ScBiSb2Se3Te3, substitutional Pb on the Sb site (next to 2 Se and 4 Te) in a sheet, 1-in-4 replacement / DFT (PBE) / lattice constant a 4.153 Å / lattice constant b 7.313 Å / height between the outermost atoms 7.325 Å / mean distance from the doped site to its 6 nearest neighbours 3.144 Å / change in area per atom 0.519 %